Calculated properties

crystal; space group; functional; distance to the next valence band [eV]
AcGaSe3; No. 12; r2SCAN+rVV10; 0.03
SrAgP; No. 194; r2SCAN meta-GGA; 0.00